{"compound": "K2LiSrBr5 (potassium lithium strontium bromide)", "space_group": "Cmc2_1", "method": "r2SCAN+rVV10", "electron effective mass m* [m_0]": 0.40}
{"compound": "Ca2Pt3As (calcium platinum arsenide)", "space_group": "R-3m", "method": "DFT (r2SCAN)", "bulk resistivity times mean free path along the axis where the product is largest [×10⁻¹⁶ Ω m²]": 19.2}
{"compound": "ZrPd intermetallic", "space_group": "Pmma", "method": "DFT (r2SCAN)", "bulk resistivity times mean free path along the axis where the product is largest [×10⁻¹⁶ Ω m²]": 10.8}
{"compound": "K2Ge(IO3)6", "space_group": "R-3", "method": "DFT (r2SCAN)", "mean K Bader volume [Å^3]": 19.6, "mean Ge Bader volume [Å^3]": 6.1, "mean I Bader volume [Å^3]": 16.0, "mean O Bader volume [Å^3]": 14.9}
{"compound": "CaPtIn intermetallic", "space_group": "P-62m", "method": "DFT (r2SCAN)", "interband contribution to ε2 at 0.5 eV": 77, "interband contribution to ε2 at 0.75 eV": 56, "interband contribution to ε2 at 1 eV": 33, "interband contribution to ε2 at 1.25 eV": 21, "interband contribution to ε2 at 1.5 eV": 20, "interband contribution to ε2 at 2 eV": 13}
{"compound": "Cs3La2CeSe6", "space_group": "C2/m", "method": "r2SCAN+rVV10", "4f orbital population per Ce atom (occupied states)": 1.2, "occupied Ce 4f band centre relative to the VBM [eV]": -0.22, "4p orbital population per Se atom (occupied states)": 4.8, "occupied Se 4p band centre relative to the VBM [eV]": -2.51}
{"compound": "C4H7I2NS2", "space_group": "Cc", "method": "r2SCAN+rVV10", "elastic modulus c11 [GPa]": 16.7, "elastic modulus c12 [GPa]": 14.2, "elastic modulus c13 [GPa]": 6.6, "elastic modulus c22 [GPa]": 19.5, "elastic modulus c23 [GPa]": 5.9, "elastic modulus c33 [GPa]": 18.4}
{"compound": "CeOBr2", "space_group": "P2_1/m", "method": "r2SCAN+rVV10 shifted to the HSE06 gap", "calculated E_onset − Eg [eV]": 0.02, "direct absorption onset at α = 10 μm⁻¹ [eV]": 2.31, "α_dir(589 nm) [per μm]": 0.00, "η_max of an ideal 0.5 μm thick solar cell (direct transitions only) [%]": 17.4}